Mg4PdPtH8 (space group Cmmm) was studied in TM (remark: doubtful: it includes the strain energy of another functional's geometry), where its formation energy referenced to the I4/mmm phases of Mg2PdH4 and Mg2PtH4 equals -0.513 meV atom⁻¹.